First-principles data

Zn at the symmetric Σ5 (310)[001] tilt GB in Mo (bcc) (1.27 at/nm² of solute) was studied in GGA-PBEsol (remark: the same calculation in r2SCAN missed its lab check), where its segregation energy from its most stable site in bulk Mo (negative if bound) (most stable site) equals -0.30 eV.